Calculations on the (110) surface of Cu1 Fe2 Zr3 [P4/mmm, No. 123] (6.6 Å thin film) with PET-OMat-S (machine-learned potential) yield a surface formation energy of 1.63 J m⁻². Calculations on a Hf substitutional on Sc (HfSc) in Cu1 Sc1 Se4 Zr1 [Imma, No. 74] (1-in-4 replacement) with hybrid DFT (HSE06) (remark: doubtful: it includes the strain energy of another functional's geometry) yield a substitutional energy of 1.03 eV. With hybrid DFT (HSE06), we obtain for the (110) surface of Al1 Pt5 [P4/mmm, No. 123] (9.8 Å thin film) (remark: doubtful: it includes the strain energy of another functional's geometry) a surface formation energy of 1.84 J m⁻². With DFT (PBEsol), we obtain for a neutral Cu interstitial defect (Cu_i) in Ge4 O9 Sn1 [C2, No. 5] (28-atom supercell) a total spin moment per cell of 0.999 μB and a largest local magnetic moment (spin contribution) of 0.190 μB. Calculations on a Si substitutional on N (SiN) (site 3 of 7) in N7 Sc4 Y3 [Imm2, No. 44] (1-in-14 replacement) with DFT (r2SCAN) yield a substitutional energy of 6.10 eV. Calculations on Ni1 Po1 [P63/mmc, No. 194] with DFT (LDA) yield a bulk modulus B of 106 GPa. Calculations on La2Ir4GaAs3 [P-4m2] with HSE03 yield a DOS within ~0.4 eV of EF of 0.429 states/eV per atom. Calculations on the (100) surface of Ge1 La1 Rh1 [I41md, No. 109] (8.7 Å thin film) with DFT (PBEsol) yield a surface formation energy of 1.22 J m⁻².